Calculated properties

crystal	symmetry	system	functional	superconducting critical temperature T_c with 0.1 added electrons per atom in r2SCAN [K]	r2SCAN superconducting transition temperature from anisotropic theory with 0.1 added electrons per atom [K]	EPC constant λ at an n-type doping level of 0.1 electrons/atom (r2SCAN)	ω_log (r2SCAN, electron doping of 0.1 e/atom) [meV]
tetragonal Cs₃I₂LiMgSe₂	I4̄m2, no. 119	carriers: electrons, per-atom: 0.1	DFT-r2SCAN	0.5	1.3	0.45	7.3
orthorhombic InS₃Sm	Pnma, no. 62	carriers: electrons, per-atom: 0.1	DFT-r2SCAN	16.0	18.2	1.26	13.8
cubic HgSc₂Se₄	Fd3̄m, no. 227	carriers: electrons, per-atom: 0.1	DFT-r2SCAN	0.6	1.4	0.41	13.5
BeGeAs2	I-42d	carriers: electrons, per-atom: 0.1	DFT-r2SCAN	11.0	11.3	1.03	13.1
In2Se3	R-3m	carriers: electrons, per-atom: 0.1	DFT-r2SCAN	0.0	0.0	0.30	12.4
SrSnS3	Pnma	carriers: electrons, per-atom: 0.1	DFT-r2SCAN	11.4	12.4	0.93	15.9
trigonal Cs₃H₂I	P3̄m1, no. 164	carriers: electrons, per-atom: 0.1	DFT-r2SCAN	0.0	0.0	0.31	10.9
trigonal C₈GeSi₇	P3m1, no. 156	carriers: electrons, per-atom: 0.1	DFT-r2SCAN	6.1	6.1	0.52	41.4
K2PdH6	Fm-3m	carriers: electrons, per-atom: 0.1	DFT-r2SCAN	0.8	1.0	0.34	77.3
InGaAs2	I-42d	carriers: electrons, per-atom: 0.1	DFT-r2SCAN	2.0	2.1	0.62	8.0